DFT results

compound; symmetry; method; result
orthorhombic Sc2ZrSe; Cmcm, No. 63; r²SCAN; N(EF) 0.80 per eV per atom
trigonal Ba21Al40; P31m, No. 157; r²SCAN; "unscreened intraband plasma energy 1.26 eV; minimum Drude plasma frequency over polarization directions 0.76 eV; lowest plasmon frequency 10.79 eV; αs (opaque sample) 42 %; fraction of daylight transmitted by a 10-nm-thick film 21 %; spectral width of the hyperbolic regime 0.00 eV"
hexagonal UMo13P9; P-6m2, No. 187; r²SCAN; "6d-projected local density of states at the Fermi level per eV per uranium atom 0.12; 5f-projected local density of states at the Fermi level per eV per uranium atom 1.13; 4d-projected local density of states at the Fermi level per eV per molybdenum atom 0.61; 3p-projected local density of states at the Fermi level per eV per phosphorus atom 0.059"
rhombohedral Mg4TiNb3N8; R-3m, No. 166; r²SCAN; "average Mg Bader charge 1.73 e; average Ti Bader charge 1.96 e; average Nb Bader charge 2.18 e; average N Bader charge -1.92 e"
tetragonal Sr5AgGa2; I4/mcm, No. 140; r²SCAN; "shortest Ga–Ga distance 2.53 angstrom; shortest Sr–Ga distance 3.36 angstrom; shortest Sr–Ag distance 3.55 angstrom"
orthorhombic Li2CuAsO4; Pmn2_1, No. 31; r2SCAN shifted to the HSE06 gap; "calculated onset energy in excess of the band gap Eg 0.34 eV; E_onset (direct absorption, α = 10/μm) 4.58 eV; optical absorption coefficient for vertical transitions at a wavelength of 589 nm 0.00 per μm; η_max of an ideal 0.5 μm thick solar cell (direct transitions only) 5.4 %"
Zr3Co2Zn9; Immm; r²SCAN; "magnetization 0.11 T; spin polarization P at the Fermi energy -10 %"
tetragonal ZrIn2Sb; P4mm, No. 99; r²SCAN; "per-atom electron population of the occupied Sb(5s) states 1.5; occupied Sb 5s band centre relative to EF -9.52 eV; per-atom electron population of the occupied Sb(5p) states 3.4; occupied Sb 5p band centre relative to EF -3.29 eV"
trigonal LiTlGeF6; P312, No. 149; r²SCAN; ΔE(VB1–VB2) 1.61 eV
triclinic Li2PbRuCl8; P-1, No. 2; r2SCAN+rVV10; E_f -1.35 eV per atom
tetragonal Rb2AlBr5; I4mm, No. 107; r2SCAN+rVV10 shifted to the HSE06 gap; "long-wavelength refractive index 1.71; high-frequency dielectric constant 2.92; refractive index n (λ = 589 nm) 1.74; birefringence in the long-wavelength limit 0.038; refractive-index anisotropy at 589 nm 0.043; νd 36"
tetragonal CuFeCrO4; P4_122, No. 91; r2SCAN+U; magnetization 1.12 T